Task: estimate the PET-OMat-S+D3(BJ) (machine-learned potential) result for Cu2CdSiTe4 in Ama2.
Answer: Hill shear modulus 19.59 GPa, Young's modulus (Voigt–Reuss–Hill average) 52.43 GPa, maximum zone-centre phonon frequency ω_max of the modelled cell 345.7 cm⁻¹, ΔE relative to the I-42m configuration 28.57 meV/atom, Poisson's ratio νH in the Hill approximation 0.338 and longitudinal sound speed in the polycrystalline material 3.687 km/s